ordered Hf0.5Zr0.5O2 [Pc], W-C pair (W_Hf–C_O), polar orthorhombic phase, Hf and Zr in alternate (001) planes, charge -1, spin 1/2, on the O site with 1 Hf and 2 Zr at a mean 2.11 Å, about C1 symmetry, nucleus: Zr with 6 O at 2.10 to 2.28 Å and 1 C at 2.15 Å, 3.53 Å from the atom with the most spin by r2SCAN on HSE06 geometries (remark: not checked against measurements) -> quadrupole interaction constant eQV_zz/h for zirconium-91 -22.9 MHz
monoclinic ZrO2 [P21/c], H-Al pair (H_i–Al_Zr), charge -1, spin 1/2, about C1 symmetry, nucleus: Zr with 7 O at 2.07 to 2.32 Å, 3.32 Å from the atom with the most spin by hybrid DFT (HSE06) (remark: not checked against measurements; this charge is never the stable one) -> quadrupole interaction constant eQV_zz/h for zirconium-91 -24.7 MHz, EFG asymmetry parameter η 0.23